First-principles data

HfNbTi<sub>2</sub>O<sub>8</sub> (space group #71), neutral Hf<sub>Ti</sub> center, 36-atom cell, chemical potentials of the pure elements by SevenNet-0 (machine-learned potential) → defect formation energy -1.4 eV
Ag<sub>3</sub>CuAl<sub>2</sub> (110) surface (space group #99), film 6.4 angstroms in thickness by hybrid DFT (HSE06) (remark: doubtful: it includes the strain energy of another functional's geometry) → surface energy 1.0 J/m2
Ta<sub>3</sub>W<sub>2</sub>Mo (100) surface (space group #10), film 5.6 angstroms in thickness by DFT (r2SCAN) → mean distance to the nearest neighbour 2.590 Å, distance between the film's outermost nuclei 4.274 Å, shortest distance between two atoms 2.476 Å
Y<sub>2</sub>Se<sub>3</sub>S (space group #1) by SevenNet-0+D3(BJ) (machine-learned potential) → elastic Debye temperature 223.1 K
Rb<sub>2</sub>NaP (space group #194) by PET-OMAD-S (machine-learned potential) → energy of formation -0.2 eV/atom
In<sub>4</sub>NP<sub>2</sub>As (space group #1) by HSEsol → calculated gap between filled and empty levels 0.035 eV
orthorhombic Cu<sub>2</sub>ZnSiSe<sub>4</sub>, B<sub>Si</sub> center, 1-in-4 replacement by SevenNet-l3i5 (machine-learned potential) → substitution energy 1.1 eV
monoclinic Al3As5GaIn (space group Cm), (010)-oriented surface, 4.1 Å film by DFT (r2SCAN) → surface energy 0.6 J/m2
Zr<sub>6</sub>Co<sub>4</sub>AgAu (space group #139) by MACE-MPA-0 (machine-learned potential) → shear modulus (Hill average) 27.11 GPa, Young's modulus (Hill average) 75.68 GPa, highest zone-centre vibration of the computed cell 201.6 cm⁻¹, energy of mixing from Zr3Co2Au and Zr3Co2Ag in the P4/mmm structure -4.163 meV/atom, Poisson's ratio (Hill average) 0.396, longitudinal speed of sound in a polycrystal 4.287 km/s
Y<sub>2</sub>ZnIn (space group #225), neutral H<sub>i</sub> center, 32-atom cell, chemical potentials of the pure elements by DFT (r2SCAN) → defect formation energy -0.1 eV
Y<sub>2</sub>SiSe (space group #166) by DFT-PBEsol (remark: without LO-TO splitting) → top optical phonon 313 cm-1
Sn<sub>2</sub>Ge<sub>4</sub>SeTe<sub>5</sub> (space group #6), neutral V<sub>Te</sub> center (site 3 of 5), 24-atom cell, chemical potentials of the pure elements by r²SCAN+SOC (remark: doubtful: it includes the strain energy of another functional's geometry) → defect formation energy 1.2 eV